OFR2 predicts that TiRhCoZn(110) (F-43m, cubic) (film 6.2 angstroms in thickness) has a work function φ of 4.4 eV.

GGA-PBEsol gives the (100) surface of Ni3Sn2Sb (Cmcm) (17.7 Å film) a work function φ of 4.6 eV.